{"formula": "amorphous InGaZnO4 with a low mass density of 5.53 g cm⁻³", "case": "O vacancy holding one H (charge 0; as H on metal; the missing O was bonded to 2 In and 1 Zn; nearest metals In at 1.9 Å, In at 2.3 Å, Zn at 2.4 Å, In at 3.2 Å and Zn at 3.3 Å)", "xc": "HSE06", "remark": "not checked against measurements; a learned potential made the glass", "ΔE vs. the mean of the q+1 and q−1 charge states (state q never stable if ΔE > 0) [eV]": 0.51}